First-principles data

Within r²SCAN, MnFe4CoRh2 [P4/nmm] is found to have a crystal density of 8.89 g cm⁻³, an energy relative to the most stable decomposition products of 27 meV per atom, a cohesive energy of the solid of 4.91 eV/atom and a total density of states (TDOS) at E_F of 0.49 per eV per atom.

Mn2VAl [Fm-3m] was studied in r²SCAN, where its crystal density equals 5.62 g cm⁻³, its energy relative to the most stable decomposition products equals -32 meV per atom, its cohesive energy of the solid equals 4.04 eV/atom and its total density of states (TDOS) at E_F equals 0.42 per eV per atom.